Simulation summary

r2SCAN predicts that ordered Mg0.5Cd0.5Se (P-4m2, tetragonal) ((100) in-plane biaxial strain of -1.5%) has a mean atomic volume of 27.1 Å³/atom.
HSE06 predicts that BaSr3Cl4Br4 (I4mm, tetragonal) has a mean atomic volume of 32.4 Å³/atom.
MACE-MPA-0 (machine-learned potential) predicts that ZnRu2B2 (P4/mbm) has a mean atomic volume of 10.2 Å³/atom.
PET-MAD-S 1.6 (machine-learned potential) gives Zr3TiV4Ge4 (I4mm) a mean atomic volume of 16.5 Å³/atom.
PBEsol predicts that GaAl2N2As (P21, monoclinic) has a mean atomic volume of 13.8 Å³/atom.
PBEsol gives NbNi2Ga (P4/mmm, tetragonal) a mean atomic volume of 12.8 Å³/atom.
r²SCAN0+SOC predicts that NaLaIn2Cl6 (R3) has a mean atomic volume of 31.9 Å³/atom.
HSE06 predicts that Sr4SeTe2S (Cmmm) has a mean atomic volume of 33.5 Å³/atom.
PBEsol predicts that Hf3Ge3N8 (R-3m) (+1.5% biaxial strain in the (11-20) plane) has a mean atomic volume of 11.8 Å³/atom.
r2SCAN predicts that BaBi2S6 (P-31m) has a mean atomic volume of 30.2 Å³/atom.
MACE-MPA-0 (machine-learned potential) predicts that Cu2ZnGeTe4 (I-4, tetragonal) ((001) in-plane biaxial strain of -1%) has a mean atomic volume of 28.1 Å³/atom.
r²SCAN+D3(BJ) predicts that SrMgO2 (I41/amd, tetragonal) has a mean atomic volume of 13.4 Å³/atom.